DFT results

Within PBE+U, AsMnNiO5 (space group No. 15) is found to have a net moment of 0.00 μB per atom. aluminum boride (AlB2) (space group No. 191) was studied in r²SCAN, where its net moment equals 0.00 μB per atom. TbRh2Zn intermetallic (space group No. 225) was studied in PBE, where its volume equals 16.9 Å³ per atom. Ge2LiO6V (space group No. 14) was studied in r2SCAN+U, where its energy of formation equals -2.16 eV per atom. Within r²SCAN, nickel platinum sulfide (NiPtS2) (space group No. 84) is found to have a calculated band gap of 0.09 eV. Within r2SCAN, averaged at 300 K, beryllium gallium sulfide (BeGa2S4) (space group No. 82) is found to have a mean hole mass of 0.85 mₑ. Within r2SCAN+rVV10, CsGaS2-mC16 is found to have a net moment of 0.00 μB per atom. Within r2SCAN+rVV10, cesium potassium iodide (CsKI3) (space group No. 139) is found to have a density of 3.74 g/cm³, an energy above competing phases of 41 meV/atom and a cohesive energy of 2.59 eV/atom.